First-principles data

In-Ga-Zn oxide (amorphous, 4:1:1 metal atomic ratio), In atom (bonded to 6 O; to 5 O without the defect; 2.50 Å from the defect) at interstitial H (charge +1; as a hydroxyl; nearest metals In at 2.5 Å, In at 2.6 Å, In at 2.6 Å, In at 2.7 Å and Ga at 2.8 Å) by DFT (r2SCAN) (remark: such values missed their lab check, which had only other elements; a learned potential made the glass) → C_Q(¹¹⁵In) -317 MHz, η (EFG) 0.28
As vacancy with added H near the interface of Al2O3 on In0.5Ga0.5As(001) terminated by arsenic, depth 1.1 Å in the In0.5Ga0.5As, upper As-terminated (001) face against Al2O3, interface 1 by hybrid DFT (HSE06) (remark: one site in one model) → total spin magnetisation in charge state +2 0.00 μ_B, H–Ga bond length, the shortest bond of the H atom, in charge state +2 1.591 Å, net atomic charge on the H atom from IAO population analysis, charge state +2 -0.14 e
B substituting for Si at the Σ3 (111)[1-10] symmetric tilt grain boundary in fluorite NiSi2, one solute atom per 0.88 nm² by RPBE (remark: not checked against measurements) → segregation energy at the most stable site, relative to a substitutional site in bulk NiSi2 (negative = favorable segregation) -0.09 eV
formation of Hf(N(CH3)2)3(SiCl3) and HN(CH3)2 from Hf(N(CH3)2)4 and SiHCl3 in the gas phase by PW6B95-D3(BJ)//ωB97X-D3(BJ) (remark: not checked against measurements) → singlet TS enthalpy relative to isolated reactants (T = 298 K) 39.3 kJ mol⁻¹
amorphous Al2O3 on an amorphous InGaZnO4 substrate, O atom (bonded to 1 Ga at 1.97 Å, 1 Zn at 2.09 Å and 2 In at 2.11 to 2.45 Å; 1.2 Å from the defect's centre; 6.8 Å into the amorphous InGaZnO4 from the other interface) at an O vacancy (charge +2; 6.4 Å into the amorphous InGaZnO4 from the interface) in a stack by hybrid DFT (HSE06) (remark: one small model of the interface; includes a wider rearrangement of the stack; atoms move off their sites; the defect has rebonded away from its first site) → q_O (IAO, ground state) -0.90 e
a-InZnO (In:Zn = 1:5), In atom (bonded to 5 O; 3.37 Å from the defect) at an O vacancy (charge 0; the missing O was bonded to 1 In and 3 Zn; nearest metals Zn at 1.7 Å, Zn at 1.7 Å, Zn at 1.7 Å, In at 2.5 Å and In at 3.4 Å) by DFT (r2SCAN) (remark: not checked against measurements; a learned potential made the glass; with the core hole its sign may differ) → initial-state ΔBE(In 1s) vs. the In mean in the defect-free film 0.06 eV, ΔE_B(In 1s, initial state) with respect to the same site in the defect-free cell -0.02 eV
ZrSi2 (space group Cmcm), Hf on Zr's site by optB86b-vdW on r²SCAN geometries (remark: not checked against measurements) → dissolution energy of Hf with elemental bulk Hf and Zr as reference states 0.31 eV
a-InGaZnO4 (low density, 4.75 g/cc), O atom (neighbours Zn at 1.89 Å (which has 3 O), Zn at 1.96 Å (4 O), Zn at 2.00 Å (4 O), Zn at 2.04 Å (4 O); 2.74 Å from the defect) at an O vacancy (charge +2; the missing O was bonded to 1 In and 3 Zn; nearest metals Zn at 2.0 Å, Zn at 2.5 Å, In at 2.5 Å, Zn at 2.9 Å and Zn at 3.2 Å) by r²SCAN with half a core hole (remark: such values missed their lab check; a learned potential made the glass) → defect-induced shift of the same atom's O K-edge onset 0.17 eV, O K-edge absorption centroid shift relative to the same atom without the defect -0.13 eV
bare AlN(11-20), reaction AlCl3(g) → AlCl2* + Cl* (dissociative adsorption; AlCl2 goes to the N atom and Cl to the Al atom) at two bonded surface atoms (bare Al and bare N), lateral cell size 1.07 nm² by HSE06-D3(BJ)//r²SCAN+rVV10 (remark: its k-points omit Γ, so the gap may be too wide) → calculated band gap of the thin slab before the reaction step (surface states included) 4.75 eV, E_HOMO − E_vac of the slab before the reaction step -6.55 eV, lowest unoccupied energy level of the starting slab with respect to vacuum -1.80 eV, calculated HOMO–LUMO gap of the thin slab with adsorbed reaction products (including surface states) 4.31 eV
HfO2 with the monoclinic P21/c structure, Be acceptors on 3.12% of the cation sublattice, O-site vacancies (1.56%) providing charge compensation, coherent with the (111) plane of the polar phase at -2% biaxial strain, in its own most stable orientation, one SQS supercell (Hf31BeO63) by r²SCAN+rVV10 (remark: the monoclinic phase is strongly distorted) → effective coordination number around Be 3.0, d_mean(Be), bond length 1.575 Å, effective coordination number around Hf 6.4, d_mean(Hf), bond length 2.110 Å, effective coordination number around O 3.2, d_mean(O), bond length 2.087 Å
bare W(110) surface, surface W atom (bonded to H and 10 W, and to Si of the adsorbate; 0.1 Å above the adsorbate-free surface's top heavy atom; one of 2 alike) beside the adsorbed product of the step SiH3(NiPr2) → SiH3* + NiPr2*, adsorbate coverage of 0.88 per nm² by r²SCAN ΔSCF on r²SCAN+rVV10 geometries (remark: its lab check passed, but had no case like this; the product may have lower forms) → BE(W 4f7/2) relative to the Fermi edge with single-line experimental calibration 31.10 eV, W 4f7/2 chemical shift referenced to the substrate's own W 4f7/2 line -0.29 eV, W 4f7/2 BE shift from the substrate line (initial-state part only) -0.23 eV, W 4f7/2 core-level shift from the substrate line (final-state part only) -0.06 eV
4H-carborundum (space group P63mc), Al-Ti pair (Al_Si–Ti_Si), 4H, -1 charge state, two Si sites coordinated by 4 C (1.89–1.90 Å) and by 4 C (1.88–1.89 Å) respectively by DFT (r2SCAN) → average Bader charge of 2 Si atoms 3.4 Å from the defect center 2.73 e, average Bader charge of 4 Si atoms 4.1 Å from the defect center 2.73 e, Q_Si (Bader, single atom at r = 4.6 Å from the defect centre) 2.73 e
SiH4* + I* → SiH3* + HI* on TaSi2(10-12) (Si termination, precovered with 6.5 I per nm²), lateral cell area: 1.53 nm² by r²SCAN+rVV10//rev-vdW-DF2 (remark: the same calculation in rev-vdW-DF2 missed its lab check on clean surfaces' barriers; the surface itself rearranges; an adsorbed state may be short-lived; the barrier may be far too high, as the path may not begin at the reactant's lowest pose; the search may have missed a lower arrangement of the layer) → activation energy E_a (reference: reactants adsorbed separately) 1.36 eV
polar orthorhombic (Pca21) Hf0.5Zr0.5O2 with Sc on 6.25% of the cation sites and H on 3.12% of the anion sites, fully relaxed Hf15Zr15Sc2O62H2 supercell, one special quasi-random structure by DFT (LDA) → mean static dielectric constant at fixed strain 22.3, ε_11^S (static, a = long axis) 19.7, strain-clamped static dielectric constant ε_bb 23.9, κ along the polar axis c (static, fixed strain) 23.4
tantalum(III) nitride (space group P-62m), substitutional Sn on the Ta site, lowest-energy inequivalent site, rich limits bounded by the elemental phases or spontaneous vacancy formation, competing compounds not considered by RPBE on r²SCAN geometries (remark: not checked against measurements; may not be converged with the cell's size) → solution energy of Sn under Ta-rich conditions, relative to bulk Sn 3.87 eV, solution energy of Sn under N-rich conditions, relative to bulk Sn 1.91 eV
α-Al2O3 (space group R-3c), Y on Al's site next to Zr on Al's site, charge 0, spin 1/2, about C3 symmetry, nucleus: Zr with 6 O at 2.05 to 2.16 Å, part of the defect and with the most spin by PBEsol on HSE06 geometries (remark: hardly checked against measurements for such a metal; much of the isotropic part may be the PAW potential's error; the isotropic part is numerically unsure by about 3 MHz; the orbital term is left out, and may be large; the isotropic part lacks core polarization) → a_iso(⁹¹Zr) 27.9 MHz
N2 adsorbed on Si(100)-(2×1), with one F on each dimer atom, coverage 0.85 per nm², intact by RPBE-D3//r²SCAN+rVV10 (remark: not checked against measurements) → E_ads (negative for stable adsorption) -0.11 eV
the reaction Co(iPr-dad)2* → Co(CH3CH(CH3)NCHCNCH(CH3)CH3)(iPr-dad)* + H* on Co/Si-terminated CoSi(100) precovered with 5.1 Cl per nm², 1.56 nm² cell, iPr-dad: 1,4-diisopropyl-1,4-diazabutadiene by rev-vdW-DF2 (remark: this method missed its lab check on clean surfaces' barriers; the barrier may be far too high, as the path may not begin at the reactant's lowest pose) → forward activation barrier from the adsorbed reactant 0.76 eV
elementary step Ru(CO)4* ⟶ Ru(CO)3* + CO* on RuAl(100) (Al termination) precovered with 5.6 CH3/nm², lateral cell area: 1.07 nm² by harmonic transition-state theory on rev-vdW-DF2 (remark: this method missed its lab check on clean surfaces' barriers; the layer rearranges into a higher form than its reference, and a lower one may exist; may be too fast, as any rise to the separated fragments isn't counted) → log10 of the rate constant of the forward reaction in s⁻¹ at 200 °C 11.7, log10 of the rate constant of the forward reaction in s⁻¹ at 300 °C 11.9, log10 of the rate constant of the forward reaction in s⁻¹ at 400 °C 12.0, log10 of the reactive sticking coefficient at 300 °C, neglecting site blocking by the layer 0.0
clean InN (11-20), reaction NH3(g) → NH2* + H* (dissociative adsorption; NH2 goes to the In atom and H to the N atom) at two bonded surface atoms (bare In and bare N), lateral cell area of 1.40 nm² by HSE06-D3(BJ)//r²SCAN+rVV10 (remark: r2SCAN+rVV10 missed its lab check on barriers) → activation energy from the adsorbed state 1.23 eV, apparent barrier referenced to separated reactants -0.33 eV, reverse activation energy 1.08 eV
gaseous SiCl3(OCH2CF3), name: trichloro(2,2,2-trifluoroethoxy)silane by binary-encounter-Bethe (BEB) theory on G0W0 levels//ωB97X-D3(BJ) (remark: not checked against measurements) → total ionisation cross section σ_ion for 200 eV electrons 16.7 Å², total ionisation cross section σ_ion for 500 eV electrons 10.2 Å², total ionisation cross section σ_ion for 1000 eV electrons 6.30 Å²
gas-phase conversion of Ti(OH)3Br to Ti(OH)4 via protonolysis by H2O with release of HBr by transition-state theory with Eckart tunneling on ωB97M-V//ωB97X-D3(BJ) (remark: this method missed its lab check on rates) → base-10 logarithm of the high-pressure-limit probability of reaction per collision at 100 °C -7.2, base-10 logarithm of the high-pressure-limit probability of reaction per collision at 200 °C -6.7, base-10 logarithm of the high-pressure-limit probability of reaction per collision at 300 °C -6.3, base-10 logarithm of the high-pressure-limit probability of reaction per collision at 400 °C -6.0
the reaction Rh(CH2CHCHCH2)(Cp)* + O* → Rh(CH2CHCHCH2)* + cyclo[CH(O)CHCHCHCH]* on Rh(211) precovered with 7.9 O per nm², 1.78 nm² cell by r²SCAN+rVV10//rev-vdW-DF2 (remark: the same calculation in rev-vdW-DF2 missed its lab check on clean surfaces' barriers; the layer rearranges into a higher form than its reference, and a lower one may exist; the surface itself rearranges; only an estimate, as no saddle converged; the slab's lower magnetic state isn't used) → activation energy E_a (reference: reactants adsorbed separately) 4.08 eV
transition state in the aqueous oxidation of the Si-H bond of SiH2(SiH3)-H (a cluster model of silicon) by peracetic acid, 3 further explicit waters, etchant at 1 mol/L, one-step oxidation; at this point: Si-O forms, H-O forms, Si-H breaks, O-O breaks and H transfer by B3LYP-D4/C-PCM → d(Si–H) for the bond to the leaving group 1.570 Å, absolute value of the imaginary frequency 704 1/cm, d(Si–O) of the forming bond 1.828 Å, forming bond–leaving group bond angle 60 degrees
second transition state in the aqueous oxidation of the Si-C bond of Si(OSiH3)2(OH)-CH3 (a cluster model of a low-k organosilicate) by peracetic acid, 3 further explicit waters, etchant at 1 mol/L, multistep oxidation; at this point: C-O forms, Si-C breaks, O-O breaks and 3 H transfers by ωB97M-V/SMD//B3LYP-D4 (remark: probably too high, as this functional overestimates saddles with a long O-O bond) → bond order (Wiberg) of the Si–C linkage to the departing fragment 0.50, intrinsic atomic orbital partial charge on the central silicon atom 1.82 e, leaving C atom charge (IAO) -0.77 e
I2 on Si-terminated MnP-type RhSi(011) (cell axes b < a < c) pre-covered with 8.8 Cl/nm², lateral cell area: 1.58 nm² by rev-vdW-DF2 → shortest interfacial I–Rh bond, adsorbate I to surface Rh 2.72 Å, r(I–I) within the adsorbate 2.92 Å
amorphous In-Ga-Zn oxide (In:Ga:Zn = 5:1:3), O atom (bonded to 2 In and 1 Zn; 3.83 Å from the defect) at an O vacancy holding one H (charge +1; as H on metal; the missing O was bonded to 1 In, 1 Ga and 1 Zn; nearest metals Ga at 1.7 Å, Zn at 1.8 Å, In at 2.3 Å, Zn at 3.4 Å and In at 3.5 Å) by LAK on r²SCAN geometries (remark: such values missed their lab check; a learned potential made the glass) → ¹⁷O quadrupole coupling C_Q (eQV_zz/h) 4.01 MHz
hydroxylated m-HfO2(-111) with 2.3 terminal and 2.3 bridging OH groups per nm², band of the umbrella of CH3 bonded to C (mixed with the bend of CH bonded to two C and Ru; C-C stretch of CH bonded to two C and Ru; one mode per cell) at the reacting site after the step O-H* + Ru(EtCp)(dmpd) → O-Ru(EtCp)* + Hdmpd (dmpd = 2,4-dimethylpentadienyl), A_cell = 1.3 nm² by DFT (PBEsol) (remark: such values missed their lab check in r2SCAN+rVV10; the product may have lower forms) → harmonic vibrational wavenumber ν̃ 1333 1/cm
bulk GaP (F-43m) in which Ge substitutes for 6.25% of the P (N_Ge = 1.5×10²¹ cm⁻³), periodic charge-neutral doping, pristine r2SCAN lattice constants, SOC not included by DFT (r2SCAN) (remark: not checked against measurements) → spectral weight retained by the unfolded band at E_F 64 %, Ge contribution to the band at the Fermi level 15 %, wavefunction weight of the undoped band on the replaced atom at k_F 4.5 %
pristine Ti(0001) surface, reaction CoCp(CO)2 → Co(C5H5)(CO)* + CO* (dissociative adsorption), lateral cell area of 1.19 nm² by r²SCAN+rVV10 (remark: not checked against measurements; r2SCAN+rVV10's magnetism here may be an artefact) → reaction energy ΔE, separated reactants → product -6.69 eV, reaction energy relative to the separated reactants, product at the best site found -7.30 eV
gaseous AlCl, name: aluminium monochloride by binary-encounter-Bethe (BEB) theory on G0W0 levels//ωB97X-D3(BJ) (remark: this method missed its lab check) → total electron-impact ionization cross section at the peak 7.20 Å²
In-Ga-Zn oxide (amorphous, 3:1:1 metal atomic ratio), O atom (bonded to 3 In; 3.05 Å from the defect) at an O vacancy holding one H (charge +1; as H on metal; the missing O was bonded to 4 In; nearest metals In at 2.1 Å, In at 2.3 Å, In at 2.3 Å, In at 2.5 Å and In at 3.1 Å) by DFT (r2SCAN) (remark: such values missed their lab check; a learned potential made the glass) → ¹⁷O quadrupole coupling C_Q (eQV_zz/h) 4.24 MHz, η (EFG) 0.17